Calculated properties

## LaAsO₃ (space group R3̄m, rhombohedral)
r2SCAN+rVV10 results
electron mass (in the ab plane): 1.0 m_e
electron mass (along c): 0.79 m_e

## Ca₃YbN₂I₂ (space group P3m1, trigonal)
r2SCAN meta-GGA results
mean electron effective mass: 0.79 m_e

## TaNb2Ru (space group F-43m)
r2SCAN meta-GGA results
remark: metallic, and in good metals electrons carry most of the heat
electronic thermal conductivity by Wiedemann Franz at 300 K: 72 W/(m K)
bulk over shear modulus: 2.44
longitudinal sound speed: 5.45 km/s
transverse sound speed: 2.81 km/s
mean sound speed: 3.14 km/s
Debye temperature: 367 K
minimum lattice thermal conductivity: 0.95 W/(m K)

## KRhF₆ (space group R3̄, rhombohedral)
r2SCAN meta-GGA results
net magnetic moment: 0.00 μB/atom

## Mg2O(SO4) (space group C2/m)
r2SCAN meta-GGA results
bulk over shear modulus: 1.79
longitudinal sound speed: 6.54 km/s
transverse sound speed: 3.70 km/s
mean sound speed: 4.11 km/s
Debye temperature: 526 K
minimum lattice thermal conductivity: 1.4 W/(m K)

## Nb₄AuIn (space group Cmmm, orthorhombic)
r2SCAN meta-GGA results
elastic constant (C44): 51.7 GPa
elastic constant (C55): 62.6 GPa
elastic constant (C66): 74.8 GPa

## CsRbFe2Cl8 (space group C2/m)
r2SCAN+U+rVV10 results
electrons per atom (filled shells, Cs 5p): 6.0
band centre from the valence band top (filled shells, Cs 5p): -5.94 eV
electrons per atom (filled shells, Rb 4p): 6.0
band centre from the valence band top (filled shells, Rb 4p): -8.55 eV
electrons per atom (filled shells, Fe 3d): 5.8
band centre from the valence band top (filled shells, Fe 3d): -5.14 eV

## EuAu₂ (space group Imma, orthorhombic)
r2SCAN meta-GGA results
volume: 23.6 Å³/atom

## BaMg₄Cu (space group Pmma, orthorhombic)
r2SCAN meta-GGA results
electrons per atom (filled shells, Ba 5p): 6.0
band centre from the Fermi level (filled shells, Ba 5p): -13.99 eV
electrons per atom (filled shells, Cu 3d): 9.9
band centre from the Fermi level (filled shells, Cu 3d): -3.13 eV

## TlScS₂ (space group P6₃/mmc, hexagonal)
r2SCAN meta-GGA results
field gradient Vzz (Tl): -10.1 ×10²¹ V/m²
field gradient's asymmetry (Tl): 0.00
field gradient Vzz (Sc): 0.38 ×10²¹ V/m²
field gradient's asymmetry (Sc): 0.00
quadrupole coupling size (Sc): 2.01 MHz
highest NQR line (Sc): 0.432 MHz

## MgPt4In3 (space group I4/mmm)
r2SCAN meta-GGA results
states at the Fermi level: 0.28 per eV per atom

## Li5SbS4 (space group Immm)
r2SCAN meta-GGA results
hole mass (along a): 0.31 m_e
hole mass (along b): 0.41 m_e

## MgRh₄Zn₂Ga (space group P4/mmm, tetragonal)
r2SCAN meta-GGA results
states at the Fermi level per eV per atom of its element (Rh 4d): 0.52
states at the Fermi level per eV per atom of its element (Zn 3d): 0.018
states at the Fermi level per eV per atom of its element (Ga 4s): 0.039
states at the Fermi level per eV per atom of its element (Ga 4p): 0.20

## Sc₆Pd₅Pt (space group Immm, orthorhombic)
r2SCAN meta-GGA results
colour CIELAB (L*): 72
colour CIELAB (a*): 7
colour CIELAB (b*): 29
colour CIELAB (C*): 30

## K₃Nb₃O₆(BO₃)₂ (space group P6̄2m, hexagonal)
r2SCAN meta-GGA results
r2SCAN gap without the coupling: 2.55 eV

## InSe₃ (space group P1, triclinic)
r2SCAN+rVV10 shifted to the HSE06 gap results
computed onset above band gap: 0.05 eV
onset of direct absorption at 10 per μm: 2.21 eV
direct absorption at 589 nm: 7.0 per μm
efficiency of an ideal solar cell 0.5 μm thick by direct absorption: 28.2 %

## Ni₅Pd (space group Cmmm, orthorhombic)
r2SCAN meta-GGA results
remark: metallic, and in good metals electrons carry most of the heat
bulk over shear modulus: 2.28
longitudinal sound speed: 5.83 km/s
transverse sound speed: 3.07 km/s
mean sound speed: 3.43 km/s
Debye temperature: 454 K
minimum lattice thermal conductivity: 1.3 W/(m K)

## HfTi₃C₂S₂ (space group P3m1, trigonal)
r2SCAN meta-GGA results
interband ε2 (0.5 eV): 57
interband ε2 (0.75 eV): 48
interband ε2 (1 eV): 35
interband ε2 (1.25 eV): 28
interband ε2 (1.5 eV): 17
interband ε2 (2 eV): 12

## YCo₂Al₉ (space group P6/mmm, hexagonal)
r2SCAN meta-GGA results
formation energy: -0.34 eV/atom

## Hf₂TiRh₃ (space group Immm, orthorhombic)
r2SCAN meta-GGA results
states at the Fermi level per eV per atom of its element (Hf 5d): 0.48
states at the Fermi level per eV per atom of its element (Ti 3d): 0.58
states at the Fermi level per eV per atom of its element (Rh 4d): 0.18

## Ti₂P (space group Pnma, orthorhombic)
r2SCAN meta-GGA results
unscreened plasma energy of free electrons: 2.97 eV
least unscreened plasma energy over polarisations: 2.51 eV
lowest plasmon: 19.65 eV
sunlight absorbed by an opaque piece: 45 %
daylight through a 10 nm film: 25 %
width of hyperbolic range: 0.00 eV

## Cd2P2O7 (space group P-1)
r2SCAN meta-GGA results
elastic constant (C24): -22.7 GPa
elastic constant (C25): -5.3 GPa
elastic constant (C26): -14.4 GPa
elastic constant (C34): -22.9 GPa
elastic constant (C35): 2.0 GPa
elastic constant (C36): -13.9 GPa

## Ba₃CeU₂O₉ (space group P3m1, trigonal)
HSE06 hybrid DFT results
computed least direct gap: 2.01 eV

## FeAl2TeO8 (space group Cmmm)
r2SCAN+U results
volume: 9.5 Å³/atom

## Y2ScAs3 (space group P-3m1)
r2SCAN meta-GGA results
reflectance (450 nm): 37 %
reflectance (550 nm): 38 %
reflectance (633 nm): 38 %
reflectance (650 nm): 39 %

## KU(PO₄)₂ (space group R3̄, rhombohedral)
r2SCAN+U results
mean Bader charge (K): 0.92 e
mean Bader charge (U): 3.03 e
mean Bader charge (P): 3.86 e
mean Bader charge (O): -1.46 e

## HfPdCuZn (space group F-43m)
r2SCAN meta-GGA results
mean Bader basin volume (Hf): 13.2 Å³
mean Bader basin volume (Pd): 19.6 Å³
mean Bader basin volume (Cu): 15.0 Å³
mean Bader basin volume (Zn): 13.5 Å³

## YCu₂As₂O₄Te₂ (space group C2/m, monoclinic)
r2SCAN meta-GGA results
elastic constant (C46): -5.1 GPa

## K₄Sr₂TiP₄ (space group Cc, monoclinic)
r2SCAN+rVV10 results
formation energy: -0.93 eV/atom

## ZrRuSi (space group Pnma, orthorhombic)
r2SCAN meta-GGA results
bulk modulus: 193 GPa

## Ba₃S₄Br₂ (space group C2/c, monoclinic)
HSE06 hybrid DFT results
computed band gap: 3.29 eV

## AcAgOS (space group P4/nmm)
r2SCAN meta-GGA results
mean Bader basin volume (Ag): 18.9 Å³
mean Bader basin volume (Ac): 22.6 Å³
mean Bader basin volume (O): 13.9 Å³
mean Bader basin volume (S): 25.0 Å³